Computed values

Formula, Symmetry, Theory, Remark, Enthalpy of mixing ΔH_mix from the R3̄m end members KRhSe₂ and KRhTe₂ [meV atom⁻¹]
K₃Rh₃Te₅Se, Cm, rev-vdW-DF2, doubtful: it includes the strain energy of another functional's geometry, 7.782